| crystal | symmetry | case | functional | remark | ε(0) | observed |
|---|---|---|---|---|---|---|
| rhombohedral lutetium bismuth oxide LuBiO3 | R-3 | at p = 2 GPa | GGA-PBEsol | - | 26.6 | - |
| tetragonal magnesium indium aluminum sulfide MgInAlS4 | I-4 | - | r2SCAN+D4 | - | 7.4 | - |
| rhombohedral RbClF2 | R-3m | fixed CsClF2 cell | GGA-PBEsol | - | 8.1 | - |
| tetragonal ordered ZnGe0.5Si0.5P2 | I-4 | - | r2SCAN+D3(BJ)-ATM | - | 11.6 | - |
| monoclinic strontium tantalum niobium oxide Sr2TaNbO7 | Cm | - | GGA-PBEsol | - | 10.6 | - |
| tetragonal KGaSiS4 | I-4 | - | GGA-PBEsol | - | 7.8 | - |
| orthorhombic NaYSeTe | I212121 | under biaxial strain of +0.8% in the (001) plane | r²SCAN | - | 10.4 | - |
| monoclinic potassium barium cadmium oxide K2BaCd2O4 | C2/m | - | GGA-PBEsol | - | 11.2 | - |
| tetragonal Sr2PBr | I41/amd | - | DFT-LDA | doubtful | 13.4 | - |
| orthorhombic francium cesium platinum hydride FrCsPtH2 | Cmcm | - | r²SCAN | - | 9.9 | - |
| monoclinic lanthanum yttrium palladium oxide LaY3Pd4O10 | Pm | under biaxial strain of -2.4% in the (001) plane | r²SCAN | - | 16.1 | - |
| anatase (TiO2) | - | strained +1.5% in shear between [001] and [100] | r²SCAN | doubtful: the differences between the cells may be largely numerical noise or rounding | 46.6 | unstrained TiO2 (anatase, I41/amd): static permittivity 31 (average over directions) |
| orthorhombic Zr2Ti2PdPt3Si4 | Fmm2 | - | GGA-PBEsol | doubtful | 22.4 | - |
| Lu2Ge2O7 | C2/m | - | r²SCAN | - | 13.5 | - |
| chalcopyrite ZnSiN2 | - | - | GGA-PBEsol | - | 9.6 | - |
| tetragonal Hf2GeN4 | I-42d | - | r²SCAN | - | 27.4 | - |